Computed values

ScSeS in No. 4, (100) surface plane, 11.0 Å thick layer by DFT-HSE06 (remark: doubtful: the cell's symmetry or starting geometry may have kept it from a lower structure) => work function 4.46 eV
VB2, (10-11) film, about 8 Å thick, with Hf for the outermost V by mBEEF => work function 3.80 eV
CrRu3 in No. 187, (11-20) surface plane, 6.7 Å thick layer by r2SCAN+rVV10 => work function 4.47 eV
SrAl, (11-20) film, about 9 Å thick, with Sn for the outermost Al by optB88-vdW => work function 3.44 eV
fcc Ag, (311) surface plane, 15.9 Å thick layer by TM => work function 4.23 eV [experimental value: Ag (fcc (A1), Fm-3m): work function 4.5 eV]
Ba4Zn2In in R-3m, (10-11) surface, 4.9 Å film by vdW-DF => work function 0.34 eV
VNiGa in No. 187, (11-20) surface plane, 10.1 Å thick layer by MS-PBEl => work function 4.65 eV
Ti8Nb in I4/mmm, (001) surface, 6.0 Å film by DFT-HSE06 => work function 3.79 eV
La3Mn2N5 in No. 71, (100) surface plane, 3.6 Å thick layer by DFT-PBEsol (remark: not the ground state) => work function 1.93 eV
MgSc3Ir2 in No. 123, (110) surface plane, 4.4 Å thick layer by rev-vdW-DF2 => work function 3.68 eV
Pt8Sn in No. 139, (001) surface plane, 7.9 Å thick layer by DFT-HSE06 => work function 5.35 eV
SnSi3C in R3m, (11-20) surface, 5.5 Å film by r2SCAN+SOC => work function 4.61 eV
ordered Ba0.5Sr0.5, (10-10) film, approximately 11 Å thick by LDA+U => work function 2.58 eV
CaPdZnGa in R3m, (11-20) surface, 8.7 Å film by mBEEF => work function 3.91 eV
Mg2Y3 in P4/mmm, (110) surface, 10.4 Å film by DFT-PBEsol => work function 3.42 eV
WRuNi2 in No. 139, (100) surface plane, 5.4 Å thick layer by optPBE-vdW => work function 4.81 eV